Computed values

According to r2SCAN, ordered Hf2.5Zr0.5N2(100) (C2/m) has a γ_surf of 1.76 J/m².
At the r²SCAN+rVV10 level, Cd7In6Si4As16(321) (I-43m) (remark: perhaps lowered by a distortion) shows a γ_surf of 0.70 J/m².
According to r2SCAN, TiFe3Si2(11-20) (P-3m1) (no spin) has a γ_surf of 2.77 J/m².
According to r2SCAN, the (110) surface of Nb4WSi3 (I4/mcm) has a γ_surf of 2.59 J/m².
At the r2SCAN level, Li5BaYHgSb4(0001) (P3m1) shows a γ_surf of 0.39 J/m².
At the r²SCAN+rVV10 level, the (100) surface of CdTeSe (P213) shows a γ_surf of 0.36 J/m².
According to r²SCAN+rVV10, the (101) surface of LaZnSbO (P4/nmm) has a γ_surf of 0.86 J/m².
At the r²SCAN+rVV10 level, the (101) facet of Ag2Ti2O2(AsO4)(PO4) (Pna21) (remark: may be polar) shows a γ_surf of 1.05 J/m².
At the PBEsol level, Ti2Nb6B(010) (Cmcm) shows a γ_surf of 2.17 J/m².
At the r²SCAN+rVV10 level, FrPbAt3(01-12) (R-3c) shows a γ_surf of 0.18 J/m².
According to r²SCAN+U, CaMnO3(101) (Pnma) (remark: may be polar) has a γ_surf of 1.46 J/m².
According to r²SCAN+rVV10, Tl2MgGeSe4(001) (C2/c) has a γ_surf of 0.23 J/m².
At the r2SCAN level, Tb2Hf2O7 pyrochlore(110) shows a γ_surf of 1.47 J/m².
According to r2SCAN, the (10-11) surface of Sc2B2Se (P-6m2) has a γ_surf of 1.36 J/m².
At the r2SCAN level, Pt5P5HS5Cl2(100) (Cc) shows a γ_surf of 0.04 J/m².
At the LDA level, YGe3(170) (Cmcm) shows a γ_surf of 1.15 J/m².